{"formula": "(NS2)(AsF6)", "sg": "C2/m, monoclinic", "xc": "BSE on r2SCAN", "linear dichroism at the N 1s absorption edge [Mb]": 14.06, "redshift of the first nitrogen K-edge peak from the conduction band onset by the Bethe-Salpeter equation [eV]": 5.2}
{"formula": "Hf2CN", "sg": "I41/amd, tetragonal", "case": "spin-orbit: if heavy", "xc": "Ziman's formula (on r2SCAN's electron-phonon coupling, with PBEsol's spin-orbit correction)", "relative increase in electron-phonon resistivity with temperature at 300 K in r²SCAN (spin-orbit correction included, if any) [% per K]": 0.461}
{"formula": "CuMg5O6", "sg": "C2/m", "xc": "r2SCAN+U", "calculated bandgap energy [eV]": 1.96}
{"formula": "Ag2ZnTiTe4", "sg": "I-42m, tetragonal", "xc": "DFT (r2SCAN)", "shear modulus [GPa]": 11, "tensile modulus [GPa]": 29}
{"formula": "Mg2GeS4", "sg": "Pnma, orthorhombic", "xc": "DFT (r2SCAN)", "magnetic moment [μB per atom]": 0.00}
{"formula": "LuScAl2O6", "sg": "Ibca, orthorhombic", "xc": "DFT (r2SCAN)", "formation energy per atom [eV/atom]": -3.58}
{"formula": "ScZr4B4C3", "sg": "P-3m1", "xc": "DFT (r2SCAN)", "shear modulus [GPa]": 185, "tensile modulus [GPa]": 432}
{"formula": "Mn2FeCo2", "sg": "I4/mmm", "case": "(001) surface", "xc": "DFT (r2SCAN)", "surface energy σ [J/m^2]": 1.65}
{"formula": "PtSe", "sg": "P42/m", "case": "temperature: 300", "xc": "DFT (r2SCAN)", "c-axis phonon thermal conductivity κph at T = 300 K (Boltzmann transport equation, r²SCAN meta-GGA) [W/mK]": 15.14, "r2SCAN gain in phonon thermal conductivity at 300 K with all elements monoisotopic [%]": 1.7}
{"formula": "CuGaSi2As4", "sg": "I-4, tetragonal", "case": "temperature: 300", "xc": "DFT (r2SCAN)", "c-axis phonon thermal conductivity κph at T = 300 K (Boltzmann transport equation, r²SCAN meta-GGA) [W/mK]": 25.95}
{"formula": "Li5Al4", "sg": "P-3m1, trigonal", "xc": "DFT (r2SCAN)", "calculated bandgap energy [eV]": 0.00}
{"formula": "Nb4SeS3", "sg": "P-6m2, hexagonal", "xc": "DFT (r2SCAN)", "shear modulus [GPa]": 99, "tensile modulus [GPa]": 250}